Computed values

GaAu3Mg4 (space group P4/mmm); AM05; density of electronic states g(E) within roughly 0.4 eV on either side of the Fermi level: 0.280 states/eV per atom
SnRhLu (space group P31m), point defect Lu(Rh)[0] (next to 6 Lu and 3 Sn), calculated in a cell of 27 atoms; optB88-vdW; density of electronic states g(E) within roughly 0.4 eV on either side of the Fermi level: 0.497 states/eV per atom
TiZrHf2Si8 (space group C222), point defect Zr(Hf)[0], calculated in a cell of 24 atoms; LDA; density of electronic states g(E) within roughly 0.4 eV on either side of the Fermi level: 0.358 states/eV per atom
Pd4YSb2 (space group P42/mnm), point defect V(Pd)[0], calculated in a cell of 28 atoms; r2SCAN; density of electronic states g(E) within roughly 0.4 eV on either side of the Fermi level: 0.498 states/eV per atom
MgRhNiIn (space group F-43m), neutral In-on-Ni antisite, 32-atom cell; PBEsol; density of electronic states g(E) within roughly 0.4 eV on either side of the Fermi level: 0.471 states/eV per atom
HfWRuC (space group P-6m2), Re substituting for W, 1 in 8; r2SCAN; density of electronic states g(E) within roughly 0.4 eV on either side of the Fermi level: 0.511 states/eV per atom
Pd3CaSi2 (space group Imm2), point defect Hf(Ca) (site 2 of 2), 1 of 6 replaced; PBEsol; density of electronic states g(E) within roughly 0.4 eV on either side of the Fermi level: 0.430 states/eV per atom
SrNiCu2 (space group R3m), neutral Cu vacancy (site 1 of 2), 32-atom cell; r2SCAN; density of electronic states g(E) within roughly 0.4 eV on either side of the Fermi level: 0.518 states/eV per atom